Simulation summary

PtAlCrO6 (P42nm) | r²SCAN | logarithmic volume derivative of the magnetic moment: 1.62 | bulk modulus −V(∂P/∂V): 248 GPa
VNiB$_{3}$ (Cmcm, no. 63) | r²SCAN | logarithmic volume derivative of the magnetic moment: 2.44 | bulk modulus −V(∂P/∂V): 284 GPa
Nb4FeSi3 (I4/mcm) | r²SCAN | logarithmic volume derivative of the magnetic moment: 0.95 | bulk modulus −V(∂P/∂V): 195 GPa
CsYbTe$_{4}$ (P4/nbm, no. 125) | r2SCAN+rVV10 | logarithmic volume derivative of the magnetic moment: -0.26 | bulk modulus −V(∂P/∂V): 28.5 GPa
Nb$_{3}$CrGa$_{2}$C$_{2}$ (P3m1, no. 156) | r²SCAN | logarithmic volume derivative of the magnetic moment: 1.17 | bulk modulus −V(∂P/∂V): 174 GPa
V$_{3}$Rh$_{2}$Pt (P4/mmm, no. 123) | r²SCAN | logarithmic volume derivative of the magnetic moment: 8.66 | bulk modulus −V(∂P/∂V): 229 GPa
TaFe$_{2}$B$_{4}$ (Immm, no. 71) | r²SCAN | logarithmic volume derivative of the magnetic moment: 2.38 | bulk modulus −V(∂P/∂V): 251 GPa
RuOF$_{3}$ (P2$_{1}$2$_{1}$2$_{1}$, no. 19) | r²SCAN | logarithmic volume derivative of the magnetic moment: 0.73 | bulk modulus −V(∂P/∂V): 33.0 GPa